Mo2B3 in Cmcm by r²SCAN -> formation enthalpy -0.4 eV per atom
EuIr2Si2 in I4/mmm, (001) surface by r²SCAN -> vacuum work function 2.4 eV
Ti2Pd3Pt3 in P63/mmc by r²SCAN -> phonon-limited resistivity at 300 K along the most conductive direction (r2SCAN) 17.02 uOhm cm
orthorhombic CdHgSSe in I212121, temperature: 300 by r²SCAN -> lattice thermal conductivity along the most conductive direction at 300 K (BTE, r2SCAN) 0.91 W/m-K, isotopically pure average lattice thermal conductivity at 300 K (r2SCAN, BTE) 0.79 W/m-K, relative weight of four-phonon processes in the scattering of heat-conducting phonons at 300 K (r2SCAN Boltzmann transport) 40.8 %, r2SCAN BTE mean free path Λ_50 at 50% thermal conductivity accumulation at 300 K 6.4 nm, lattice thermal conductivity κ_a at 300 K from r2SCAN BTE calculations 0.90 W/m-K, κ_L along b at 300 K (r2SCAN, phonon BTE) 0.91 W/m-K
trigonal Lu2O6U in P321, temperature: 900, bands: hse06, carriers: electrons, doping: 19 by AMSET without the carriers' screening of phonons (r²SCAN's bands fitted to HSE06's, with spin-orbit coupling) -> electron mobility at 900 K (AMSET) 0.0 cm2/V·s, μ_e (AMSET, 900 K, second-best axis) 0.0 cm2/V·s, fraction of electron scattering due to polar phonons in the pure crystal at 900 K 8 %, 1/τ_POP (electrons, pure crystal, 900 K) 3.1 per ps, electron mobility at n = 10¹⁹ cm⁻³ and 900 K (AMSET) 0.0 cm2/V·s, electron conductivity σ_n at 900 K (10¹⁹ electrons/cm³, AMSET) 0.00 S/cm
monazite-type LaO4V by HSE06+D3 -> calculated lowest direct bandgap 5.41 eV, density 5.21 g/cm3, energy above the convex hull of competing phases 6 meV atom⁻¹
orthorhombic N4Y3Zr in Cmmm by r²SCAN -> ρ(300 K) for 8 nm × 8 nm wire (r2SCAN, SOC-corrected where applicable) 34.1 uOhm cm, electron mean free time in the Drude model at 300 K 12.9 fs, phonon-limited resistivity at 77 K from the Ziman formula (r2SCAN, including any spin-orbit correction) 0.97 uOhm cm, Drude plasma frequency calculated with r2SCAN 4.80 eV, d ln ρ_e-ph/dT at T = 300 K (r2SCAN, SOC-corrected where applicable) 0.468 % per K, maximum-to-minimum directional resistivity ratio from r2SCAN with any spin-orbit coupling correction 1.03
orthorhombic Ag2O3 in Fdd2, temperature: 300 by Boltzmann equation in the hybrid HSE06 -> average lattice thermal conductivity at 300 K from the Boltzmann transport equation (HSE06) 30.24 W/m-K, lattice thermal conductivity along the least conductive direction at 300 K (BTE, HSE06) 16.53 W/m-K, ratio of maximum to minimum directional lattice thermal conductivity at 300 K from the Boltzmann transport equation with HSE06 2.58, HSE06-BTE average phonon linewidth normalized by frequency at 300 K 0.47 %, κ_C/(κ_P + κ_C) at 300 K (phonon BTE, HSE06) 1.47 %